Calculated properties

When the P_{S} defect in Zr2CS MAX phase (1/8 substitution) is calculated with GGA-PBEsol (remark: doubtful), the substitution energy E_sub is 1.10 eV.
We ran GGA-PBEsol on the B_{Si} defect (next to 1 Ge and 3 Si) in Ge1 Si1 Sn1 (space group P3m1) (25% B doping) and found that its electronic DOS in a window of about ±0.4 eV centered on the Fermi energy is 0.206 states/eV per atom.
We ran revPBE+D3(BJ) on Ga1 In1 O4 Zn1 (space group R3m) and found that its calculated E_gap is 1.35 eV. When Ga1 In1 O4 Zn1 (R-3m) is measured, the band gap is 3.5 eV (single crystal).
We ran GGA-PBE on a (001) slab of Co1 Ni2 Si6 (space group Immm) (5.7-Å-thick slab) and found that its electronic DOS in a window of about ±0.2 eV centered on the Fermi energy is 0.525 states/eV per atom.
We ran r²SCAN on NiSi3P4 (space group I-42m) and found that its calculated largest eigenvalue gap in the neighborhood of the Fermi level is 0.453 eV and its calculated highest occupied to lowest unoccupied eigenvalue gap is 0.453 eV.
When the Te_{As} defect in ordered Cd0.5Zn0.5As2 (space group F222) (1/16 substitution) is calculated with rev-vdW-DF2 (remark: doubtful: it includes the strain energy of another functional's geometry), the substitution energy E_sub is 0.15 eV.
We ran DFT-LDA on the Zn_{Sb} defect in Bi1 Sb1 Te3 (space group R3m) (1/7 substitution) (remark: doubtful: it includes the strain energy of another functional's geometry) and found that its substitution energy E_sub is 0.52 eV.
We ran BLYP on the (11-20) surface of BaAl2P2 (space group P63/mmc) (7.9 Å film) and found that its E_vac − E_CBM is 1.92 eV.
We ran r²SCAN on the V_{As}[0] defect (site 1 of 2) in As3 Sn4 (space group R-3m) (28 atoms/cell) and found that its electronic DOS in a window of about ±0.4 eV centered on the Fermi energy is 0.314 states/eV per atom.
When ordered In0.5Al0.25Ga0.25P0.75As0.25 (space group Pmm2) is calculated with GGA-PBE (remark: doubtful), the static dielectric constant ε_0 is 13.8.
When Au1 Ni1 Sn8 (space group C222) is calculated with DFT-LDA, the mean atomic volume is 22.9 A^3/atom.
When the (110) surface of ZnO (space group F-43m) (9.8 Å film) is calculated with PBE0@PBE, the calculated E_gap is 3.43 eV. As measured, bulk ZnO (zinc blende, F-43m) has a band gap of 3.27 eV.
When Al6VGaO12 (space group R3) is calculated with SevenNet-l3i5 (machine-learned potential), the transverse sound velocity v_t of the polycrystalline aggregate is 5.099 km s⁻¹ and the θ_D from elastic constants is 808.7 K.
When Co1 Fe1 Mn1 Ni1 (space group Pmm2) is calculated with r2SCAN+rVV10, the net magnetic moment μ is 2.08 μB per atom. In experiments on Co1 Fe1 Mn1 Ni1 (fcc, Fm-3m), the saturation moment per atom is 0.19 μB (as-cast, not at 0 K).
We ran GGA-PBEsol on the Sb_{Ge} defect in ordered Ge0.2Si0.8C (space group P3m1) (1/4 substitution) and found that its cell length a is 3.125 Å, its c is 12.77 Å, its average nearest-neighbor distance at the 4-coordinate dopant site is 2.059 Å and its volume change per atom is 1.527 %.
When CoPd (space group R-3m) is calculated with r2SCAN+rVV10, the electronic DOS in a window of about ±0.2 eV centered on the Fermi energy is 1.089 states/eV per atom, the mean carrier speed at the Fermi energy is 3.641 10⁵ m/s, the spin polarization P close to the Fermi level is -75.59 % and the largest on-site spin moment is 2.115 μB. In the lab, CoPd (phase not stated) shows an ordered moment of 2 μB (for Co, neutron diffraction).
We ran DFT-LDA on Nb2 O6 Pb1 Sr1 (space group Fm-3m) and found that its mean atomic volume is 12.8 A^3/atom.
When Ag1 C1 Li1 O3 (space group P21) is calculated with GW (G₀W₀@PBE), the calculated E_gap is 3.81 eV.
When LiVF3 (space group R3c) is calculated with r²SCAN, the largest on-site spin moment is 2.266 μB.
When a (10-11) slab of Ag (space group R-3m) (9.8-Å-thick slab) is calculated with SCC-DFTB (tight binding), the surface energy γ is 1.11 J/m². Experiment gives Ag (Fm-3m) a mean surface energy of 1.14 J/m².
We ran GGA-PBE on a sheet of WMoO6 (space group Pm) (2 layers) (remark: doubtful) and found that its E_vac − E_CBM is 7.01 eV.
We ran GGA-PBE on a (110) slab of Al3 Co1 Ti2 (space group P4mm) (4.1-Å-thick slab) and found that its work function φ is 3.70 eV.
We ran GGA-PBEsol on a two-dimensional structure of ordered PbS0.5Se0.5 (remark: doubtful) and found that its VBM depth below vacuum is 4.41 eV.
When a (100) slab of In1 Li2 O4 Sc1 (space group I-4m2) (8.5-Å-thick slab) is calculated with SevenNet-0 (machine-learned potential), the surface energy γ is 0.71 J/m².
When a two-dimensional structure of 3R-NbSe2 (space group R3m) (thickness of 2 layers) is calculated with GGA-PBE, the calculated E_gap is 0.00 eV. Measurements on bulk NbSe2 (P63/mmc) find a band gap of 0 eV (a metal, no gap).
When the (10-10) surface of RhB (space group P63/mmc) (11.6 Å film) is calculated with GGA-PBEsol, the work function φ is 4.47 eV.
When a (010) slab of Bi1 Sb1 (space group P21/m) (4.5-Å-thick slab) is calculated with rVV10, the work function φ is 4.34 eV.
When the (11-20) surface of MgZnTe2 (space group P3m1) (6.7 Å film) is calculated with PET-MAD-S 1.6 (machine-learned potential), the surface energy γ is 0.34 J/m².
We ran DFT-LDA on a neutral Ag-on-Zr antisite in ZrAg (space group R-3m) (32-atom cell) and found that its electronic DOS in a window of about ±0.4 eV centered on the Fermi energy is 0.888 states/eV per atom.
When Pb substituting for Na in Na2PtH6 (space group Fm-3m) (1 in 8) is calculated with LAK (remark: doubtful), the net spin magnetisation per cell is 0.333 μB and the largest on-site spin moment is 0.030 μB.
When a (11-20) slab of ilmenite-type MgSnO3 (space group R-3) (10.7-Å-thick slab) is calculated with HSE, the calculated E_gap is 2.78 eV. In the lab, MgSnO3 (phase not stated) shows an optical gap of 3.38 eV (film, direct allowed, spray-deposited from 1:1 Mg:Sn solution, annealed at 500 C, Tauc plot).
When a (110) slab of O4 Ta1 W1 (space group I41md) (9.8-Å-thick slab) is calculated with r²SCAN, the electronic DOS in a window of about ±0.2 eV centered on the Fermi energy is 0.246 states/eV per atom.